First-principles data

the third transition state in the aqueous cleavage of the Ga-P bond of GaCl2(H2O)-PH2 (a cluster model of GaP) by HBr (3 further explicit waters, etchant at 1 mol/L, its parts already together, a path on which the metal first binds the new group; at this point: Ga-P breaks) was studied in B3LYP-D4/C-PCM, where its Ga-P distance (bond to the leaving group) equals 3.059 Å and its magnitude of the imaginary frequency equals 73 cm-1.